DFT results

Ti4N3 (space group I4/mmm) by DFT-r2SCAN -> bulk modulus B 247 GPa
TlBO$_2$ (space group R-3c, rhombohedral) by DFT-HSE06 -> calculated energy band gap 3.77 eV
Tl2Mg7Zn15Te24 (space group P1) by HSEsol -> cell volume per atom 30.2 Å³ per atom
GdMg3(BF4)8 (space group P-1) by r2SCAN+rVV10 (remark: the magnetic order is undecided) -> maximum local moment m$_{max}$ 7.08 Bohr magnetons, saturation magnetisation μ_0M_s 0.19 T, energy change from FM to the most stable non-FM ordering 0.0 meV per magnetic atom